First-principles data

1. orthorhombic Al4CO4 [Cmc21, no. 36], uniaxially strained by +2% along [010], zero transverse strain: DFT (PBEsol) strain energy 2.533 meV/atom, applied uniaxial stress (σ > 0 for tension) 3.234 GPa
2. orthorhombic SrYAgS3 [Cmcm, no. 63]: rVV10 computed band gap 1.75 eV
3. tetragonal Sc3CoRuNi [I4/mmm, no. 139]: DFT (PBEsol) mean density of states in a window of roughly ±0.4 eV centred on E_F 0.460 states/eV per atom, shear modulus (VRH average) 63.82 GPa, Young's modulus (Voigt–Reuss–Hill average) 165.6 GPa, maximum phonon frequency at Γ (simulation cell) 312.0 cm^-1, E_mix (ref. Sc3Ru2Ni and Sc3Co2Ni, both P4/mmm) -11.26 meV/atom, polycrystalline Poisson's ratio ν (Hill average) 0.298
4. half-Heusler TiPtGe: SOGGA11 (remark: without LO-TO splitting) highest optical phonon frequency at Γ 248 cm^-1